Relaxed structures from a DFT study of these cases:
- a regular As-As bond with added 2 F near the interface of Al2O3 on As-terminated In0.5Ga0.5As(001)
- a regular As-As bond near the interface of Al2O3 on As-terminated In0.5Ga0.5As(001)

They can include metastable forms and reference structures, such as a clean host or a free molecule. Learned potentials proposed many of the starting structures, and made any amorphous part.

A periodic cell (Al58As56F2Ga24H4In24O81, charge -2), relaxed in r2SCAN:
249
Lattice="11.849 0 0 0 11.7451 0 -0.5169 -0.4714 31.2563" pbc="T T T"
As 0.914 0.736 0.229
As 7.966 2.14 0.165
As 4.172 4.748 0.201
As 8.127 7.763 0.269
As 10.666 4.87 0.404
H 5.272 5.784 0.379
As 0.691 6.532 0.474
As 3.469 9.37 0.645
As 9.62 9.726 0.623
In 11.821 2.784 1.548
In 5.805 8.751 1.548
In 5.76 2.973 1.631
Ga 2.66 11.496 1.597
Ga 8.541 0.055 1.688
Ga 2.646 5.751 1.879
Ga 9.027 5.964 1.869
In 11.719 8.636 1.865
As 4.14 1.341 2.98
As 10.096 1.416 3.086
As 7.406 4.438 3.102
As 4.207 7.217 3.174
As 7.284 10.218 3.177
As 1.449 4.142 3.276
As 1.411 10.159 3.299
As 10.166 7.322 3.508
In 5.685 -0.044 4.614
Ga 8.712 2.857 4.563
Ga 2.882 2.752 4.652
In 5.741 5.744 4.682
Ga 2.834 8.668 4.664
Ga 8.676 8.79 4.75
In 11.603 11.653 4.652
In 11.752 5.67 4.759
As 1.453 1.323 6.101
As 7.35 1.389 6.064
As 10.056 4.25 6.135
As 7.315 7.26 6.143
As 4.162 10.182 6.115
As 4.199 4.225 6.15
As 1.486 7.209 6.152
As 10.065 10.21 6.191
Ga 8.697 -0.059 7.594
In 5.798 2.799 7.64
In 11.711 2.804 7.585
Ga 2.827 5.726 7.591
Ga 8.708 5.776 7.577
In 5.747 8.736 7.633
In 11.698 8.682 7.604
Ga 2.797 11.613 7.599
As 10.094 1.358 9.049
As 4.165 7.205 9.048
As 4.178 1.321 9.075
As 1.443 4.295 9.051
As 7.368 4.322 9.074
As 10.078 7.216 9.057
As 1.451 10.151 9.069
As 7.366 10.208 9.072
In -0.153 -0.114 10.525
Ga 2.82 2.827 10.51
Ga 8.761 2.851 10.509
In 11.658 5.726 10.542
Ga 2.799 8.642 10.531
Ga 8.726 8.716 10.535
In 5.791 -0.102 10.6
In 5.748 5.774 10.562
As 1.416 1.413 11.955
As 7.409 1.437 11.999
As 10.108 4.232 12.04
As 4.173 4.267 12.013
As 1.397 7.193 11.988
As 7.354 7.241 12
As 4.22 10.069 11.967
As 10.13 10.157 11.989
Ga 2.827 -0.127 13.265
Ga 8.826 -0.022 13.422
Ga 8.701 5.729 13.437
In 5.856 2.907 13.547
Ga 2.717 5.682 13.456
In -0.18 8.648 13.517
In -0.125 2.814 13.6
In 5.798 8.667 13.591
As 4.16 1.319 14.714
As 1.453 10.272 14.752
As 7.508 10.275 14.83
As 4.062 7.118 14.888
As 10.001 7.15 14.915
As 10.169 1.312 15.084
As 1.419 4.3 15.107
As 7.388 4.421 15.094
In 5.731 -0.108 16.205
Ga 2.868 8.867 16.188
Ga 2.826 2.59 16.373
Ga 8.793 8.777 16.392
Ga 8.795 2.869 16.49
In -0.036 -0.228 16.583
In 11.501 5.727 16.557
In 5.592 5.795 16.603
As 0.796 7.965 17.452
As 6.559 8.086 17.549
As 4.7 9.744 17.62
As 2.176 0.622 17.725
As 4.596 3.571 17.712
H 8.427 0.286 17.759
As 7.34 1.348 17.77
As 10.711 9.499 17.924
As 10.107 4.244 18.208
F 8.912 6.756 18.287
H 1.193 7.751 18.899
Al 3.065 3.883 19.461
Al 8.622 5.849 19.735
Al -0.099 3.598 19.837
O 1.439 4.563 19.763
O 6.823 5.913 19.786
O 9.525 11.368 19.82
O 0.013 1.813 19.934
Al 6.834 7.881 20.001
Al 1.61 0.957 20.058
Al 7.455 1.75 20.228
O 6.715 9.687 20.224
O 4.486 0.284 20.288
F 3.722 9.194 20.256
Al 10.34 1 20.399
Al 5.03 10.413 20.426
O 9.145 2.339 20.451
O 3.825 5.093 20.604
O 8.568 7.549 20.639
Al 8.117 10.707 20.626
O 2.786 2.42 20.662
O 6.062 2.783 20.731
Al 4.53 1.852 20.852
Al 5.469 5.735 20.883
Al 2.099 5.737 21.067
O 1.139 -0.224 21.241
O 7.268 0.337 21.192
O 5.425 7.476 21.184
O 8.843 4.964 21.419
O 2.536 7.366 21.503
O 11.224 3.697 21.594
O 0.309 6.285 21.613
Al 9.699 8.28 21.819
Al 9.359 3.325 21.947
Al 3.999 8.362 21.933
O 11.45 8.823 21.882
O 9.003 9.904 21.996
O 10.477 0.827 22.217
O 4.716 10.042 22.176
Al 0.623 10.318 22.331
O 6.307 5.11 22.375
Al 0.994 7.755 22.404
O 4.424 2.6 22.548
Al 6.194 3.314 22.498
O 1.957 4.678 22.526
Al 0.163 4.901 22.641
O 7.829 2.582 22.662
Al 8.01 5.804 22.745
Al 2.723 3.137 22.763
O 1.899 9.339 22.997
Al 9.765 11.104 23.007
O 9.173 7.135 23.106
Al 11.416 1.919 23.281
O 1.279 2.309 23.31
Al 4.859 10.996 23.623
O 10.11 3.043 23.657
O 4.018 7.722 23.718
O 11.345 10.741 23.738
O 5.941 0.781 23.824
Al 7.564 1.403 23.964
O 8.541 -0.079 24.096
O 1.149 7.309 24.13
O 3.582 0.524 24.156
O 6.08 3.265 24.335
O 8.345 4.837 24.256
O -0.39 5.14 24.327
O 6.15 10.002 24.434
Al 4.666 1.972 24.455
O 6.958 6.797 24.525
Al 2.553 8.571 24.541
O 3.177 3.264 24.631
Al 5.232 7.173 24.845
Al 8.682 7.467 24.804
Al 9.93 4.345 24.901
O 8.956 9.145 24.91
O 3.746 9.966 24.882
O -0.111 1.404 24.985
Al 6.651 4.863 25.001
Al 7.758 10.326 25.037
Al 1.501 2.342 25.216
Al -0.188 -0.304 25.33
O 4.956 5.473 25.297
Al 0.764 6.092 25.347
Al 3.001 -0.311 25.665
O 7.954 1.721 25.732
Al 3.517 4.578 25.816
O 1.3 10.726 25.89
O 2.405 5.875 25.977
O 9.588 6.648 26.041
Al 5.298 9.866 26.023
O 2.43 1.268 26.306
O 4.941 2.018 26.275
O 0.963 3.624 26.261
O 2.196 8.423 26.311
O 9.871 3.473 26.434
O 5.247 8.11 26.361
O 10.31 0.012 26.471
Al 9.572 1.677 26.54
Al 6.591 2.459 26.608
O 6.854 4.225 26.657
O 7.047 10.296 26.665
O 4.376 11.123 26.913
O 0.277 6.681 26.973
Al 10.541 7.495 27.257
O 11.117 9.197 27.263
Al 1.103 9.532 27.314
Al 3.508 2.01 27.527
O 3.449 3.829 27.473
Al 2.134 6.982 27.477
Al 1.108 3.626 27.992
Al 10.606 10.787 27.959
Al 5.183 7.629 28.078
O 9.397 1.929 28.327
O 6.913 2.054 28.291
Al 9.686 3.717 28.255
Al 6.757 4.88 28.281
O 3.816 6.528 28.267
Al 7.674 10.016 28.286
O 8.415 8.457 28.365
O 0.45 11.086 28.37
O 6.58 6.608 28.454
O 1.836 2.097 28.641
O 11.343 4.097 28.684
O 1.682 5.262 28.732
O 1.77 8.451 28.659
O 9.043 11.112 28.712
Al 4.75 11.232 28.666
O 8.452 4.908 28.761
O 4.701 9.166 28.829
O 4.462 1.344 28.908
O 10.324 6.755 28.88
Al 3.607 4.882 28.966
Al 8.005 0.839 29.112
Al 8.433 6.853 29.11
O 6.545 11.193 29.057
O 5.43 4.11 29.154
O 2.971 11.05 29.22
Al 1.527 0.435 29.338
Al -0.08 5.731 29.313
Al 5.721 2.372 29.592
Al 3.043 9.287 29.588
H 9.531 9.425 30.447

A periodic cell (Al58As56F2Ga24H4In24O81), relaxed in r2SCAN:
249
Lattice="11.849 0 0 0 11.7451 0 -0.5169 -0.4714 31.2563" pbc="T T T"
As 7.965 2.095 0.233
As 4.147 4.694 0.188
As 0.951 0.722 0.253
As 8.141 7.721 0.272
As 10.664 4.802 0.384
H 5.253 5.719 0.387
As 0.679 6.474 0.468
As 3.514 9.349 0.649
As 9.636 9.681 0.628
In 5.838 8.7 1.55
In -0.023 2.743 1.568
Ga 2.687 11.455 1.612
Ga 8.557 -0.012 1.717
In 5.752 2.922 1.662
Ga 2.642 5.693 1.881
Ga 9.04 5.903 1.855
In 11.729 8.578 1.863
As 4.159 1.276 3.002
As 10.119 1.348 3.096
As 7.424 4.379 3.102
As 4.226 7.155 3.159
As 7.311 10.142 3.199
As 1.468 4.083 3.285
As 1.432 10.092 3.29
As 10.189 7.246 3.499
Ga 8.733 2.785 4.555
Ga 2.853 8.597 4.648
In 5.713 11.628 4.621
In 11.628 11.575 4.647
Ga 2.904 2.685 4.656
In 5.756 5.678 4.67
Ga 8.709 8.706 4.747
In -0.072 5.607 4.759
As 1.489 1.233 6.094
As 7.388 1.307 6.065
As 4.238 4.145 6.149
As 10.1 4.157 6.123
As 7.362 7.159 6.131
As 4.185 10.101 6.107
As 1.528 7.127 6.151
As 10.109 10.116 6.188
In -0.093 2.711 7.567
In 5.835 2.709 7.631
Ga 2.873 5.641 7.581
Ga 8.76 5.67 7.553
In -0.113 8.585 7.597
In 5.779 8.633 7.581
Ga 2.827 11.527 7.592
Ga 8.741 11.593 7.571
As 10.153 1.245 9.034
As 1.498 4.191 9.035
As 4.246 7.098 9.033
As 7.4 10.094 9.025
As 4.222 1.224 9.071
As 7.437 4.212 9.059
As 10.127 7.095 9.051
As 1.507 10.034 9.07
Ga 2.879 2.741 10.498
Ga 8.834 2.742 10.476
In -0.131 5.602 10.525
In 5.845 5.675 10.539
Ga 2.897 8.539 10.501
Ga 8.716 8.572 10.463
In -0.099 11.516 10.505
In 5.819 11.492 10.548
As 1.483 1.292 11.928
As 7.442 1.286 11.947
As 1.532 7.05 11.923
As 10.148 9.955 11.935
As 4.305 4.148 11.986
As 10.169 4.103 12.033
As 7.395 7.16 12.035
As 4.292 9.954 11.994
Ga 9.088 -0.012 13.183
Ga 2.901 11.535 13.255
Ga 2.88 5.581 13.408
Ga 8.747 5.6 13.402
In -0.041 8.509 13.39
In 5.939 2.757 13.54
In -0.07 2.646 13.578
In 5.778 8.499 13.658
As 4.333 1.105 14.745
As 1.458 10.176 14.659
As 10.284 6.909 14.782
As 1.641 4.106 14.934
As 10.129 1.121 15.036
As 7.443 4.295 15.044
As 4.045 7.066 15.015
As 7.243 9.648 15.556
Ga 2.795 8.882 16.226
Ga 3.007 2.479 16.278
In -0.056 5.486 16.397
Ga 8.855 2.822 16.466
Ga 9.379 8.284 16.54
In -0.073 11.314 16.461
In 5.702 5.703 16.562
In 5.57 11.427 16.579
As 7.167 7.848 17.29
As 11.004 3.33 17.517
As 0.937 7.737 17.453
H 8.418 0.269 17.779
As 2.027 0.625 17.762
As 7.343 1.336 17.758
As 4.557 3.568 17.818
As 10.99 9.324 18.042
As 3.586 10.43 18.003
F 8.729 5.085 18.698
F 4.574 7.78 18.738
H 1.475 7.524 18.851
Al 2.946 4.095 19.446
Al 6.018 8.083 19.605
Al -0.19 3.68 19.796
O 1.323 4.738 19.769
O 9.535 11.425 19.756
O 6.639 6.373 19.945
Al 8.39 6.033 20.018
O 0.009 1.886 20.147
O 6.647 9.713 20.05
Al 1.611 1.067 20.174
Al 7.433 1.754 20.192
O 4.482 0.511 20.3
O 9.211 7.517 20.283
Al 10.337 0.993 20.506
O 9.11 2.313 20.514
Al 8.212 10.585 20.487
O 2.693 2.583 20.597
O 3.716 5.263 20.617
Al 4.473 2.139 20.7
O 6.109 2.862 20.704
Al 5.537 10.99 20.75
O 7.105 0.181 21.001
Al 5.278 6.019 21.046
Al 1.987 5.919 21.06
O 5.124 7.755 21.263
O 1.293 -0.131 21.367
O 11.004 4 21.449
O 8.544 5.046 21.543
O 2.453 7.579 21.459
O 0.24 6.472 21.671
Al 9.887 8.253 21.665
Al 9.256 3.437 21.914
O -0.322 9.004 21.943
O 9.027 9.843 21.883
O 4.593 10.229 22.087
Al 3.818 8.551 22.153
O 10.491 0.667 22.277
Al 6.136 3.436 22.445
O 6.126 5.251 22.445
Al 0.682 10.451 22.444
O 4.354 2.776 22.459
O 1.846 4.81 22.503
Al 0.976 7.883 22.481
O 7.754 2.644 22.643
Al 0.04 5.02 22.599
Al 2.645 3.279 22.738
Al 7.852 5.976 22.924
O 9.218 7.208 23.007
O 2.002 9.416 23.054
Al 9.707 10.835 23.2
Al 11.362 1.836 23.309
O 1.191 2.437 23.285
O 10.092 3.059 23.566
Al 4.741 11.09 23.646
O 5.846 0.842 23.738
O 3.979 7.787 23.812
O 11.399 10.754 23.868
O 8.452 0.06 23.99
Al 7.455 1.521 23.971
O 3.493 0.61 24.166
O 1.115 7.41 24.198
O 6.043 3.254 24.296
O 11.37 5.212 24.316
O 7.027 7.096 24.28
Al 4.598 2.044 24.429
O 8.266 4.899 24.362
O 6.088 10.104 24.399
O 9.019 9.483 24.544
O 3.159 3.372 24.604
Al 8.759 7.761 24.641
Al 2.526 8.618 24.665
Al 9.898 4.304 24.847
Al 5.321 7.252 24.806
O 3.719 10.049 24.908
O -0.102 1.455 25.017
Al 7.688 10.508 24.97
Al 6.624 4.72 25.093
Al 1.47 2.447 25.196
O 5.05 5.549 25.303
Al -0.169 -0.238 25.428
Al 0.742 6.097 25.359
Al 2.979 -0.219 25.713
O 7.859 1.712 25.775
Al 3.541 4.678 25.81
O 2.421 5.968 25.957
O 9.52 7.034 25.991
Al 5.286 9.922 26.023
O 1.322 10.794 25.976
O 0.941 3.762 26.221
O 2.394 1.378 26.303
O 4.895 2.054 26.26
O 5.296 8.162 26.337
O 9.824 3.482 26.405
O 2.209 8.5 26.411
O 10.274 0.069 26.499
Al 9.489 1.698 26.578
O 7.088 10.319 26.614
Al 6.525 2.39 26.737
O 6.802 4.151 26.732
O 4.392 11.201 26.908
O 0.248 6.732 26.962
Al 10.544 7.603 27.266
O 11.117 9.294 27.304
Al 1.104 9.612 27.405
Al 3.469 2.09 27.543
O 3.452 3.907 27.454
Al 2.107 7.021 27.517
Al 1.086 3.708 27.966
Al 10.588 10.868 28.014
Al 5.182 7.669 28.059
O 9.344 1.977 28.347
Al 9.665 3.751 28.261
Al 6.737 4.895 28.326
O 3.81 6.577 28.269
Al 7.655 10.067 28.279
O 6.862 2.063 28.405
O 6.565 6.627 28.43
O 8.364 8.514 28.401
O 0.426 11.184 28.403
O 1.813 2.183 28.635
O 11.322 4.159 28.643
O 8.443 4.95 28.745
O 1.664 5.339 28.705
O 1.722 8.482 28.727
O 9.016 11.16 28.745
Al 4.72 11.273 28.67
O 4.678 9.209 28.792
O 4.415 1.392 28.917
O 10.299 6.811 28.86
Al 3.599 4.934 28.977
O 6.512 11.223 29.032
Al 8.409 6.898 29.099
Al 7.97 0.858 29.193
O 5.404 4.144 29.191
O 2.942 11.075 29.2
Al -0.11 5.786 29.305
Al 1.528 0.508 29.368
Al 3.04 9.31 29.606
Al 5.647 2.407 29.691
H 9.544 9.391 30.453

A periodic cell (Al58As56F2Ga24H4In24O81), relaxed in r2SCAN:
249
Lattice="11.849 0 0 0 11.7451 0 -0.5169 -0.4714 31.2563" pbc="T T T"
As 0.917 0.738 0.234
As 7.961 2.115 0.204
As 4.161 4.733 0.204
As 8.121 7.756 0.26
As 10.659 4.857 0.394
H 5.267 5.76 0.392
As 0.683 6.52 0.485
As 9.612 9.716 0.629
As 3.478 9.375 0.656
In 11.812 2.777 1.551
In 5.806 8.74 1.553
Ga 2.656 11.492 1.606
Ga 8.537 0.03 1.718
In 5.744 2.953 1.657
Ga 2.635 5.737 1.89
Ga 9.017 5.952 1.853
In 11.707 8.626 1.869
As 4.124 1.324 2.99
As 10.092 1.406 3.091
As 7.401 4.427 3.095
As 4.199 7.207 3.172
As 7.272 10.196 3.193
As 1.436 4.129 3.28
As 1.402 10.148 3.294
As 10.154 7.301 3.498
In 5.667 -0.064 4.619
Ga 8.701 2.845 4.558
In 11.593 11.634 4.646
Ga 2.867 2.737 4.651
In 5.731 5.727 4.67
Ga 2.817 8.656 4.656
Ga 8.669 8.765 4.743
In 11.735 5.655 4.755
As 1.44 1.302 6.095
As 7.336 1.374 6.055
As 4.189 4.211 6.138
As 10.04 4.236 6.135
As 1.469 7.197 6.143
As 7.31 7.233 6.131
As 4.133 10.172 6.119
As 10.054 10.189 6.179
Ga 8.681 -0.082 7.566
In 5.784 2.784 7.622
In 11.697 2.78 7.563
Ga 2.815 5.712 7.563
Ga 8.693 5.757 7.575
In 5.732 8.711 7.591
In 11.679 8.665 7.59
Ga 2.768 11.603 7.605
As 10.081 1.328 9.023
As 1.431 4.277 9.019
As 4.165 7.179 9.017
As 7.338 10.184 9.034
As 4.156 1.325 9.072
As 7.352 4.295 9.072
As 10.059 7.206 9.058
As 1.415 10.133 9.077
In 5.769 -0.127 10.548
In 11.642 -0.141 10.529
Ga 2.799 2.84 10.496
Ga 8.754 2.81 10.473
In 5.724 5.746 10.542
In 11.651 5.696 10.502
Ga 2.805 8.62 10.476
Ga 8.676 8.702 10.501
As 1.394 1.405 11.918
As 1.439 7.142 11.929
As 4.196 10.06 11.928
As 7.39 1.394 11.962
As 10.096 4.2 11.995
As 4.154 4.27 12.039
As 7.322 7.22 11.988
As 10.025 10.15 11.996
Ga 2.807 -0.124 13.209
In -0.19 8.596 13.333
Ga 8.674 5.678 13.369
Ga 8.725 -0.036 13.466
In -0.139 2.796 13.55
In 5.856 2.861 13.489
Ga 2.732 5.71 13.496
In 5.755 8.659 13.537
As 1.348 10.259 14.588
As 4.223 1.226 14.681
As 10.118 7.039 14.761
As 7.381 10.24 14.922
As 7.372 4.367 15.03
As 4.014 7.242 14.972
As 10.123 1.339 15.067
As 1.434 4.233 15.097
Ga 9.011 8.767 16.086
Ga 2.671 8.974 16.161
Ga 2.938 2.559 16.261
In 5.575 -0.211 16.412
In -0.136 11.424 16.403
Ga 8.76 2.879 16.498
In 5.556 5.744 16.479
In 11.52 5.652 16.53
As 7.202 7.679 17.351
As 0.726 7.926 17.402
H 8.403 0.262 17.727
As 2.046 0.607 17.701
As 4.593 3.58 17.721
As 7.318 1.322 17.78
As 10.675 9.462 17.815
As 3.637 10.448 17.877
F 8.422 6.372 17.983
As 10.082 4.254 18.223
H 1.154 7.791 18.848
F 4.642 7.868 18.827
Al 3.041 4.002 19.428
Al 6.147 7.961 19.637
O 9.559 11.397 19.739
Al -0.108 3.637 19.847
O 1.412 4.654 19.759
Al 8.604 5.904 19.793
O 6.78 6.208 19.924
O 0.046 1.836 19.965
Al 1.654 0.995 20.094
O 6.726 9.618 20.059
Al 7.473 1.669 20.233
O 4.525 0.376 20.334
O 9.326 7.404 20.257
Al 10.402 0.94 20.473
O 9.157 2.235 20.519
O 2.774 2.471 20.486
Al 8.275 10.514 20.47
O 3.811 5.172 20.601
O 6.106 2.745 20.723
Al 4.488 1.988 20.778
Al 5.612 10.878 20.766
O 7.158 0.088 21.019
Al 5.409 5.868 21.007
Al 2.094 5.841 21.052
O 1.286 -0.169 21.313
O 5.278 7.598 21.296
O 8.678 4.932 21.429
O 2.551 7.51 21.442
O 11.155 3.825 21.546
Al 9.941 8.168 21.639
O 0.338 6.38 21.652
Al 9.331 3.337 21.929
O -0.265 8.921 21.89
O 9.094 9.765 21.854
Al 3.952 8.418 22.136
O 4.673 10.109 22.096
O 10.573 0.622 22.245
O 6.238 5.127 22.419
Al 1.051 7.828 22.44
Al 0.708 10.393 22.403
O 4.369 2.692 22.491
Al 6.179 3.325 22.464
O 1.963 4.77 22.52
O 7.8 2.545 22.621
Al 0.154 4.949 22.622
Al 7.96 5.837 22.806
Al 2.716 3.256 22.874
O 9.215 7.138 22.972
O 2.021 9.376 23.036
Al 9.743 10.749 23.183
Al 11.424 1.789 23.298
O 1.247 2.408 23.314
O 10.118 2.953 23.605
Al 4.784 11.018 23.647
O 5.902 0.786 23.745
O 4.018 7.728 23.814
O 11.42 10.661 23.844
O 8.505 -0.027 23.989
Al 7.526 1.444 23.974
O 3.55 0.553 24.178
O 1.156 7.363 24.163
O 6.095 3.221 24.307
O 8.355 4.809 24.279
O 11.437 5.143 24.316
O 7.039 6.896 24.359
O 6.129 10.033 24.399
Al 4.661 1.981 24.466
O 9.026 9.367 24.519
Al 8.763 7.638 24.63
Al 2.553 8.586 24.641
O 3.206 3.308 24.659
Al 9.956 4.235 24.846
Al 5.328 7.183 24.84
O 3.76 9.992 24.904
O -0.039 1.355 24.992
Al 6.682 4.77 25.027
Al 7.733 10.423 24.969
Al 1.494 2.357 25.241
O 5.041 5.486 25.301
Al -0.145 -0.329 25.406
Al 0.758 6.1 25.35
Al 3.022 -0.283 25.72
O 7.914 1.669 25.761
Al 3.562 4.628 25.847
O 2.415 5.895 25.966
O 9.562 6.945 25.974
Al 5.329 9.869 26.027
O 1.357 10.728 25.955
O 2.446 1.302 26.33
O 4.944 2.019 26.278
O 0.951 3.65 26.262
O 9.866 3.437 26.414
O 5.32 8.114 26.352
O 2.236 8.436 26.389
O 10.309 0.02 26.485
Al 9.532 1.653 26.58
O 7.128 10.261 26.61
Al 6.583 2.408 26.69
O 6.862 4.17 26.68
O 0.263 6.712 26.95
O 4.434 11.142 26.91
Al 10.548 7.563 27.266
O 11.139 9.254 27.281
Al 1.131 9.554 27.386
O 3.471 3.859 27.481
Al 2.119 6.969 27.519
Al 3.506 2.043 27.564
Al 1.108 3.658 27.997
Al 10.623 10.827 28.007
Al 5.199 7.631 28.077
O 9.387 1.933 28.349
Al 9.693 3.713 28.264
Al 6.768 4.873 28.297
O 3.831 6.531 28.262
Al 7.701 10.022 28.274
O 6.91 2.046 28.359
O 6.594 6.605 28.437
O 8.431 8.469 28.367
O 0.463 11.133 28.391
O 1.853 2.137 28.655
O 11.345 4.112 28.675
O 8.468 4.914 28.741
O 1.675 5.308 28.713
O 1.754 8.445 28.713
O 9.051 11.125 28.734
Al 4.757 11.234 28.674
O 4.701 9.17 28.812
O 4.466 1.351 28.923
O 10.325 6.768 28.863
Al 3.628 4.898 28.992
O 6.554 11.183 29.021
Al 8.438 6.864 29.108
Al 8 0.829 29.172
O 5.44 4.115 29.172
O 2.973 11.05 29.196
Al -0.099 5.742 29.339
Al 1.548 0.467 29.367
Al 3.053 9.287 29.607
Al 5.707 2.38 29.658
H 9.525 9.43 30.456
